| Formula | Space group | System | Functional | Remark | Result |
|---|---|---|---|---|---|
| orthorhombic BaZn2Bi2 | Fmmm | - | OFR2 | - | density of states N(E) averaged over approximately E_F ± 0.4 eV 0.275 states/eV per atom |
| orthorhombic Y2MnV3Al4C2 | Fmmm | - | rMS-RPBEl | not the ground state | density of states N(E) averaged over approximately E_F ± 0.4 eV 0.494 states/eV per atom; DOS spin polarization near E_F -4.07 %; largest atomic spin magnetic moment 2.633 Bohr magnetons |
| monoclinic Ca3Hf2ZrSb6 | Cm | - | SG4 | - | density of states N(E) averaged over approximately E_F ± 0.4 eV 0.335 states/eV per atom; energy of mixing ΔE_mix (reference states: CaZrSb2 and CaHfSb2, both in space group R3m) 0.053 meV atom⁻¹ |
| trigonal HfSSe | P3m1 | lattice fixed to that of MoSSe | TASK | - | density of states N(E) averaged over approximately E_F ± 0.4 eV 0.248 states/eV per atom |
| rhombohedral lanthanum trialuminide | R-3m | - | DFT (LDA) | - | density of states N(E) averaged over approximately E_F ± 0.4 eV 0.404 states/eV per atom |
| orthorhombic CoCuCrS4 | P222 | - | rVV10 | - | density of states N(E) averaged over approximately E_F ± 0.4 eV 0.488 states/eV per atom; DOS spin polarization near E_F -56.11 %; VRH shear modulus G 14.62 GPa; isotropic Young's modulus in the Voigt–Reuss–Hill (VRH) scheme 37.98 GPa; Γ-point frequency of the computational cell's topmost phonon branch 455.5 cm^-1; largest atomic spin magnetic moment 1.469 Bohr magnetons |
| orthorhombic ZrTi2Nb6 | Fmmm | - | WC | - | density of states N(E) averaged over approximately E_F ± 0.4 eV 1.538 states/eV per atom |
| Pb2Be4S3Se3 | P3m1 | - | vdW-DF3-opt2 | - | density of states N(E) averaged over approximately E_F ± 0.4 eV 0.236 states/eV per atom |
| Sr2LaAl9 | R-3m | on the lattice of Ca2LaAl9 | HSE12+SOC | - | density of states N(E) averaged over approximately E_F ± 0.4 eV 0.345 states/eV per atom |
| monoclinic Ga2Se2Te | C2/m | - | DFT-PBEsol | - | density of states N(E) averaged over approximately E_F ± 0.4 eV 0.478 states/eV per atom |
| tetragonal CaZn2Si2 | I4/mmm | - | DFT-PBEsol | doubtful: it relaxed to a cell whose proportions differ from the given one's by over 8% | density of states N(E) averaged over approximately E_F ± 0.4 eV 0.231 states/eV per atom |
| ZrTa3Si4Te4 | I4mm | -1.2% biaxial strain in the (001) plane | GAM | - | density of states N(E) averaged over approximately E_F ± 0.4 eV 0.389 states/eV per atom |
| tetragonal Nb3ZnPt4 | I4/mmm | - | DFT-r2SCAN | - | density of states N(E) averaged over approximately E_F ± 0.4 eV 0.636 states/eV per atom; Γ-point frequency of the computational cell's topmost phonon branch 238.0 cm^-1; energy of mixing ΔE_mix (reference states: NbPt and ZnPt, both in space group P4/mmm) 130.0 meV atom⁻¹ |
| orthorhombic HfZrTi2Nb2N6 | Amm2 | - | DFT-r2SCAN | - | density of states N(E) averaged over approximately E_F ± 0.4 eV 0.401 states/eV per atom; Γ-point frequency of the computational cell's topmost phonon branch 641.2 cm^-1 |
| trigonal Nb7MoC4 | P3m1 | - | SG4 | - | density of states N(E) averaged over approximately E_F ± 0.4 eV 0.477 states/eV per atom; energy of mixing ΔE_mix (reference states: Mo2C and Nb2C, both in space group P-3m1) -10.34 meV atom⁻¹ |
| tetragonal CrNi2PtN | P4/mmm | - | DFT-r2SCAN | - | density of states N(E) averaged over approximately E_F ± 0.4 eV 0.799 states/eV per atom; DOS spin polarization near E_F 6.24 %; Γ-point frequency of the computational cell's topmost phonon branch 620.1 cm^-1; largest atomic spin magnetic moment 2.371 Bohr magnetons |
| monoclinic Ti5In | P2/m | - | DFT-PBEsol | - | density of states N(E) averaged over approximately E_F ± 0.4 eV 1.312 states/eV per atom |
| orthorhombic YRh2Ga2 | Fmmm | - | rSCAN | - | density of states N(E) averaged over approximately E_F ± 0.4 eV 0.452 states/eV per atom |
| monoclinic Mg3Pd6Ag2Au | C2/m | -0.8% equibiaxial strain in (001) | DFT-HSE06 | - | density of states N(E) averaged over approximately E_F ± 0.4 eV 0.212 states/eV per atom; E_strain 1.544 meV atom⁻¹; ⟨σ_∥⟩ (tension positive) -1.947 GPa |
| tetragonal HfNbO4 | I4_1md | - | DFT-r2SCAN | - | density of states N(E) averaged over approximately E_F ± 0.4 eV 0.508 states/eV per atom |
| tetragonal CaY2Pt2Au | I4mm | - | OFR2 | - | density of states N(E) averaged over approximately E_F ± 0.4 eV 0.546 states/eV per atom |
| monoclinic TaNb3S8 | C2/m | - | vdW-DF3-opt2 | - | density of states N(E) averaged over approximately E_F ± 0.4 eV 0.501 states/eV per atom |
| SnGe8C3 | Pmm2 | - | HSEsol | - | density of states N(E) averaged over approximately E_F ± 0.4 eV 0.120 states/eV per atom |
| monoclinic Ti2Ta3VC4 | C2 | - | DFT-PBEsol | doubtful: it relaxed to a cell whose proportions differ from the given one's by over 8% | density of states N(E) averaged over approximately E_F ± 0.4 eV 0.459 states/eV per atom; VRH shear modulus G 130.0 GPa; isotropic Young's modulus in the Voigt–Reuss–Hill (VRH) scheme 326.6 GPa; Γ-point frequency of the computational cell's topmost phonon branch 763.4 cm^-1; energy of mixing ΔE_mix (reference states: TiTa2C2 and TiV2C2, both in space group Immm) 16.13 meV atom⁻¹; Voigt-Reuss-Hill Poisson ratio ν_VRH 0.256 |
| Sc3SiC | Pm-3m | - | DFT-PBEsol | - | density of states N(E) averaged over approximately E_F ± 0.4 eV 0.429 states/eV per atom; VRH shear modulus G 92.93 GPa; isotropic Young's modulus in the Voigt–Reuss–Hill (VRH) scheme 219.9 GPa; Γ-point frequency of the computational cell's topmost phonon branch 593.3 cm^-1; Voigt-Reuss-Hill Poisson ratio ν_VRH 0.183; longitudinal wave velocity of the polycrystalline aggregate 8.326 km s⁻¹ |
| orthorhombic NbPd2 | Fmmm | - | WC | - | density of states N(E) averaged over approximately E_F ± 0.4 eV 0.697 states/eV per atom |
| Sn7Ge6Pb2Si | Pm | - | DFT (LDA) | - | density of states N(E) averaged over approximately E_F ± 0.4 eV 0.081 states/eV per atom; energy of mixing ΔE_mix (reference states: Sn7Ge6Si3 and Sn7Ge6Pb3, both in space group Pm) 8.903 meV atom⁻¹ |
| monoclinic titanium tritelluride | P2_1/m | - | r2SCAN+D3(BJ) | - | density of states N(E) averaged over approximately E_F ± 0.4 eV 0.336 states/eV per atom; Γ-point frequency of the computational cell's topmost phonon branch 257.6 cm^-1 |
| trigonal Ba3Hg2Cd2As4 | P-3m1 | - | DFT-PBEsol | - | density of states N(E) averaged over approximately E_F ± 0.4 eV 0.384 states/eV per atom |
| rhombohedral Nb4Ru | R-3m | - | DFT-r2SCAN | - | density of states N(E) averaged over approximately E_F ± 0.4 eV 0.651 states/eV per atom; Γ-point frequency of the computational cell's topmost phonon branch 243.2 cm^-1 |
| LaFeSi3 | Fmm2 | - | rev-vdW-DF2+U | - | density of states N(E) averaged over approximately E_F ± 0.4 eV 0.481 states/eV per atom |
| tetragonal MgYAu2 | P4/mmm | - | OFR2 | - | density of states N(E) averaged over approximately E_F ± 0.4 eV 0.484 states/eV per atom |